{"compound": "As2Se3 with an amorphous structure", "system": "reaction As-Se + NH3 → As-NH2 + H-Se of one molecule with one As-Se bond, in the product state after cleavage of one typical As–Se bond (length 2.41 Å, As–Se–As angle 94°, As center bound to 3 Se, departing Se to 2 As)", "method": "r2SCAN+rVV10", "remark": "a learned potential made the glass", "Bader effective charge of the As being attacked [e]": 0.84, "Bader charge of the leaving selenium [e]": -0.12, "Bader charge of the nitrogen from the molecule [e]": -1.27, "AIM charge on the hydrogen atom being transferred [e]": -0.04}